{"formula": "Ba2TiSnO6", "sg": "Pmm2", "case": "(100) plane strained biaxially by -1.2%", "xc": "GGA-PBE", "longest Ba bond length in the first coordination shell [angstrom]": 2.981, "ε⊥ (normal to the (100) plane) [%]": 0.813}